First-principles data

r2SCAN meta-GGA gives CsF6Rh (space group R-3) a density of 4.17 g cm⁻³, a ΔE vs. competing phases of -72 meV atom⁻¹ and a crystal binding energy relative to isolated atoms of 3.51 eV per atom. r2SCAN meta-GGA predicts that F5RbRe (space group P4/mmm) has a density of 4.61 g cm⁻³, a ΔE vs. competing phases of 46 meV atom⁻¹ and a crystal binding energy relative to isolated atoms of 4.37 eV per atom. DFT (PBE) predicts that Al2ArF6 (space group Fd-3m) has a density of 2.90 g cm⁻³, a ΔE vs. competing phases of 27 meV atom⁻¹ and a crystal binding energy relative to isolated atoms of 4.64 eV per atom. r2SCAN meta-GGA gives Ho6Lu2N7 (space group Fm-3m) a density of 10.56 g cm⁻³, a ΔE vs. competing phases of 23 meV atom⁻¹ and a DOS at E_F of 0.15 per eV per atom. r2SCAN+rVV10 predicts that CsMo3Te6 (space group P-1) (no spin) has a density of 6.09 g cm⁻³, a crystal binding energy relative to isolated atoms of 3.84 eV per atom and a DOS at E_F of 0.139 per eV per atom. r2SCAN+D3 predicts that Cu3I4 (space group P-43m) has a density of 5.68 g cm⁻³ and a DOS at E_F of 0.64 per eV per atom. DFT (PBE) predicts that GeHf2O6 (space group P42/mnm) has a density of 8.23 g cm⁻³, a ΔE vs. competing phases of 77 meV atom⁻¹ and a crystal binding energy relative to isolated atoms of 6.69 eV per atom. r2SCAN meta-GGA predicts that CaLu2O4 (space group Fd-3m) has a density of 7.20 g cm⁻³, a ΔE vs. competing phases of 36 meV atom⁻¹ and a crystal binding energy relative to isolated atoms of 6.80 eV per atom. When CaLu2O4 (CaFe2O4 type, Pnma) is measured, the density is 8.09 g/cm³ (single crystal, X-ray diffraction). r2SCAN meta-GGA predicts that Cl2GeIRb (space group Cm) has a density of 3.18 g cm⁻³, a ΔE vs. competing phases of 27 meV atom⁻¹ and a crystal binding energy relative to isolated atoms of 2.97 eV per atom. r2SCAN+U predicts that Mn2O5V (space group C2/c) has a density of 4.06 g cm⁻³. r2SCAN meta-GGA gives AsCaFe2P (space group P4/mmm) a density of 4.92 g cm⁻³, a ΔE vs. competing phases of 47 meV atom⁻¹, a crystal binding energy relative to isolated atoms of 4.20 eV per atom and a DOS at E_F of 0.14 per eV per atom. r2SCAN+rVV10 gives Rb2TeS2 (space group Pmmn) a density of 3.83 g cm⁻³ and a crystal binding energy relative to isolated atoms of 3.04 eV per atom. r2SCAN meta-GGA gives As3RbSi3 (space group P2/m) a density of 3.34 g cm⁻³ and a crystal binding energy relative to isolated atoms of 3.66 eV per atom. r2SCAN meta-GGA gives Mn2Ge3 (space group P-3m1) a density of 6.55 g cm⁻³, a crystal binding energy relative to isolated atoms of 3.57 eV per atom and a DOS at E_F of 0.491 per eV per atom. DFT (PBEsol) predicts that AgBiTe2 (space group P3m1) has a density of 7.47 g cm⁻³. In experiments on AgBiTe2 (room-temperature phase, hexagonal), the density is 8.3 g/cm³ (298 K, not thermodynamically stable, X-ray). r2SCAN meta-GGA predicts that Al2Sr (space group I41/amd) has a density of 2.85 g cm⁻³, a ΔE vs. competing phases of 51 meV atom⁻¹, a crystal binding energy relative to isolated atoms of 3.24 eV per atom and a DOS at E_F of 0.66 per eV per atom. When Al2Sr (orthorhombic, Imma) is measured, the density is 3.12 g/cm³. DFT (PBE) gives B4Ca2Ir5 (space group Fmmm) a density of 11.66 g cm⁻³, a ΔE vs. competing phases of 9 meV atom⁻¹, a crystal binding energy relative to isolated atoms of 6.57 eV per atom and a DOS at E_F of 0.39 per eV per atom. r2SCAN meta-GGA gives Rb2LiAlF6 (space group Fm-3m) a density of 4.02 g cm⁻³, a ΔE vs. competing phases of 20 meV atom⁻¹ and a crystal binding energy relative to isolated atoms of 4.64 eV per atom. r2SCAN meta-GGA gives ClSe2TlW (space group Pca21) a density of 7.52 g cm⁻³, a ΔE vs. competing phases of 17 meV atom⁻¹ and a crystal binding energy relative to isolated atoms of 4.10 eV per atom. r2SCAN+U predicts that NaNbF6 (space group Fm-3m) has a density of 2.62 g cm⁻³. r2SCAN meta-GGA predicts that BHTi (space group R-3m) has a density of 4.23 g cm⁻³, a ΔE vs. competing phases of 13 meV atom⁻¹, a crystal binding energy relative to isolated atoms of 5.22 eV per atom and a DOS at E_F of 0.17 per eV per atom. r2SCAN meta-GGA predicts that HfFeRu2 (space group Fm-3m) has a density of 12.04 g cm⁻³, a crystal binding energy relative to isolated atoms of 6.25 eV per atom and a DOS at E_F of 0.663 per eV per atom. DFT (PBE) predicts that AlW4 (space group I4/m) (no spin) has a density of 15.94 g cm⁻³, a crystal binding energy relative to isolated atoms of 7.40 eV per atom and a DOS at E_F of 0.50 per eV per atom. DFT (PBE) gives TiTaCo2 (space group Fm-3m) a density of 10.34 g cm⁻³, a ΔE vs. competing phases of 69 meV atom⁻¹, a crystal binding energy relative to isolated atoms of 6.13 eV per atom and a DOS at E_F of 0.94 per eV per atom. r2SCAN meta-GGA gives LiPtSc2 (space group Fm-3m) a density of 6.80 g cm⁻³, a ΔE vs. competing phases of 5 meV atom⁻¹, a crystal binding energy relative to isolated atoms of 4.61 eV per atom and a DOS at E_F of 0.75 per eV per atom. r2SCAN meta-GGA gives AcO6SrTcV (space group C2/m) a density of 7.46 g cm⁻³ and a crystal binding energy relative to isolated atoms of 6.19 eV per atom. r2SCAN+rVV10 gives GeSeS (space group Pmm2) a density of 4.19 g cm⁻³, a ΔE vs. competing phases of 51 meV atom⁻¹ and a crystal binding energy relative to isolated atoms of 3.58 eV per atom. Experiment gives GeSeS (α) a density of 4 g/cm³. r2SCAN meta-GGA predicts that Ni9Ta2Y (space group R-3m) has a density of 10.60 g cm⁻³, a ΔE vs. competing phases of 79 meV atom⁻¹, a crystal binding energy relative to isolated atoms of 5.42 eV per atom and a DOS at E_F of 0.72 per eV per atom. r2SCAN+U gives NbO4Ti (space group I41md) a density of 4.97 g cm⁻³ and a ΔE vs. competing phases of -11 meV atom⁻¹. r2SCAN+rVV10 gives CaSbSr (space group P4/nmm) a density of 4.09 g cm⁻³, a ΔE vs. competing phases of 69 meV atom⁻¹, a crystal binding energy relative to isolated atoms of 3.37 eV per atom and a DOS at E_F of 0.14 per eV per atom. r2SCAN meta-GGA predicts that IMo3Se3 (space group R-3) has a density of 6.63 g cm⁻³, a ΔE vs. competing phases of -5 meV atom⁻¹, a crystal binding energy relative to isolated atoms of 4.26 eV per atom and a DOS at E_F of 0.41 per eV per atom. r2SCAN+U predicts that CrFe3O6 (space group R-3) has a density of 5.22 g cm⁻³ and a ΔE vs. competing phases of 3 meV atom⁻¹.